DFT results

r²SCAN with spin–orbit coupling run on K4SnO4 (space group P-1) finished: valence-band spin splitting = 0.00 meV, α (VB spin splitting) = 0.00 eV Å, energy separation of the spin-split conduction bands = 0.00 meV, conduction-band spin-splitting coefficient α = 0.00 eV Å